First-principles data

Within TASK, a carbon vacancy near the interface of SiO2 with the two polar faces of 4H-SiC in model 3 (1.2 Å into the 4H-SiC from interface 1, the Si face, (0001), of 4H-SiC against SiO2, at a site bonded to 4 Si) (remark: one site in one model; a metastable level in HSE06; the defect moves or rebonds away from this site; the same calculation in HSE06 missed its lab check) is found to have a transition level above valence band of 4H-SiC (+2/+1) of 1.31 eV and a transition level above valence band of 4H-SiC (+1/0) of 0.68 eV.